formula; symmetry; case; method; remark; substitution energy [eV]
ordered AlSe0.5S0.5; P-6m2; P_{S}, 1-in-8 replacement; r²SCAN+D3(BJ); doubtful: it includes the strain energy of another functional's geometry; 2.23
B6N5P; Cm; C_{N} (site 3 of 5), 1-in-15 replacement; MACE-MPA-0 (machine-learned potential); -; 1.72
tin silicide SnSi2; P3m1; Mg_{Si} (site 6 of 8), 1-in-32 replacement; r²SCAN+rVV10; doubtful; 1.02
ZnAl2O4 spinel; Fd-3m; Sn substituting for Al, 1 in 8; rev-vdW-DF2; doubtful: it includes the strain energy of another functional's geometry; 6.95
In3GaSe3S; P3m1; Sb_{Se} (site 2 of 3), 1-in-12 replacement; PBE+D3; doubtful: it includes the strain energy of another functional's geometry; 1.60
sodium bismuth titanium oxide NaBiTi2O6; C2/m; N_{O} (3-fold site), 1-in-18 replacement; DFT (PBE); -; 5.04
Mg2TiGeO6; R3; Cu substituting for Mg (site 1 of 2), 1 in 8; PET-OMat-S (machine-learned potential); -; 5.09
Ga2Al2AsSb3; R3m; Si_{Al} (site 1 of 2), 1-in-8 replacement; SevenNet-0 (machine-learned potential); -; 0.82
Hf2GeSiO8; I-4; In_{Hf} (site 1 of 2), 1-in-4 replacement; MACE-MPA-0 (machine-learned potential); -; 7.82
Ge6STe5; P1; In_{Ge} (site 1 of 6), 1-in-12 replacement; DFT (PBEsol); -; -0.04
Al4P2AsSb; R3m; Te_{Sb}, 1-in-4 replacement; DFT-LDA; doubtful: it includes the strain energy of another functional's geometry; 0.02
hafnium gallium antimonide Hf2GaSb3; P-4m2; Ge_{Ga}, 1-in-4 replacement; DFT (PBE); doubtful: it includes the strain energy of another functional's geometry; 0.09
GeSi2N4; Pm; B substituting for Ge (site 1 of 2), 1 in 4; DFT-LDA; doubtful: it includes the strain energy of another functional's geometry; 0.26
WMoS2Te2; P3m1; N substituting for S (next to 3 Mo), 1 in 8; SevenNet-0 (machine-learned potential); doubtful: it includes the strain energy of another functional's geometry; 1.57
SiO2; P6_322; Bi_{Si}, 1-in-12 replacement; DFT (PBE); -; 7.11
Cd3SeS2; Imm2; As_{S}, 1-in-10 replacement; DFT-LDA; doubtful: it includes the strain energy of another functional's geometry; 2.35